Simulation summary

We ran rSCAN on CuIrMoW in Pmm2 and found that its density of states within about 0.2 eV of the Fermi level is 0.648 states/eV per atom and its mean Fermi velocity is 4.248 10⁵ m/s. We ran r²SCAN on H3Se2 in P1 (under 4 GPa) and found that its hole mass (harmonic mean over directions) is 0.843 m_e. When Ru2MoTi in P4/mmm (+1.6% biaxial strain parallel to (100), zero out-of-plane strain) is calculated with LDA, the mean Fermi velocity is 4.088 10⁵ m/s. When Mo6Ru7 in R-3m (on the lattice of Mo6Co7) is calculated with HSE06, the theoretical band gap is 0.00 eV. When C4H12Al2B12Cl12 in P21/c (under 2 GPa) is calculated with HSE06+D3, the longest distance from B to its first shell of neighbours is 1.800 Å and the change in volume is -13.37 %. We ran HSE06 on Ag2O3 in Fdd2 (+1.12% shear, axes [010] and [001]) and found that its theoretical smallest direct gap is 2.061 eV, its energy relative to the unstrained cell is 0.277 meV/atom and its shear stress is 0.629 GPa. We ran rVV10 on FeNb2S6 in Cm and found that its theoretical smallest direct gap is 1.113 eV. We ran HISS on Pt9MnHf2 in P4/mmm and found that its density of states within about 0.4 eV of the Fermi level is 0.288 states/eV per atom, its spin polarisation near the Fermi level is -19.03 % and its largest spin moment on one atom is 4.508 μB.